Computed values

According to WC, 2H-SiC (P63mc) (started as wurtzite) (remark: doubtful: it includes the strain energy of another functional's geometry) has an E − E(P63mc) of 3.40 meV per atom.
According to r²SCAN, GaSe (F-43m) (remark: doubtful: it includes the strain energy of another functional's geometry) has an E − E(P63mc) of 468.3 meV per atom.